First-principles data

HSE06 hybrid DFT predicts that low-density amorphous InGaZnO4 (4.75 g/cm³) with one O atom replaced by Cl (at an O site originally bonded to Ga at 1.82 Å, In at 2.06 Å, In at 2.11 Å) (remark: a learned potential made the glass; not checked against measurements; one site in one model; a lower form of another sort isn't counted) has a reaction energy for filling the oxygen vacancy with ½Cl2 (charge state 0 → +1, Fermi level at the CBM, negative if favorable) of -1.11 eV and a reaction energy for filling the oxygen vacancy with ½Cl2 (charge state +2 → +1, Fermi level at the CBM, negative if favorable) of -1.66 eV.